{"formula": "Sc4YN5", "sg": "I4/m, no. 87", "xc": "MACE-MPA-0 (machine-learned potential)", "lowest optical phonon at the zone centre (negative if imaginary) [cm⁻¹]": 195.0}
{"formula": "Cu2SrSe2", "sg": "P-3m1, no. 164", "xc": "r²SCAN", "computed band gap [eV]": 0.92}
{"formula": "Zr3PtPdNiAl3", "sg": "P-62c, no. 190", "xc": "r²SCAN", "density of states within about 0.4 eV of the Fermi level [states/eV per atom]": 0.423, "energy relative to the P-6 order [meV/atom]": -1.704}
{"formula": "C12H12Cl4CuN2", "sg": "P-1, no. 2", "xc": "N12", "largest spin moment on one atom [μB]": 0.442}
{"formula": "NaC9H7O7", "sg": "P-1, no. 2", "case": "uniaxial [001] strain of -1.5%, laterally clamped", "xc": "PBEsol", "remark": "doubtful: the cell isn't fully relaxed", "lowest optical phonon at the zone centre (negative if imaginary) [cm⁻¹]": 53.90, "mean electronic relative permittivity": 2.722, "long-wavelength refractive index (mean over directions)": 1.650}
{"formula": "SrPd3Ge", "sg": "Imma, no. 74", "xc": "PBEsol", "elastic Debye temperature [K]": 251.0}
{"formula": "TiPtNiHg", "sg": "I-4m2, no. 119", "xc": "LAK", "density of states within about 0.2 eV of the Fermi level [states/eV per atom]": 0.720, "mean Fermi velocity [10⁵ m/s]": 1.564}
{"formula": "Ir3Fe", "sg": "Cmcm, no. 63", "case": "biaxially strained by +1% in the (001) plane", "xc": "PBEsol", "volume [Å³ per atom]": 13.5}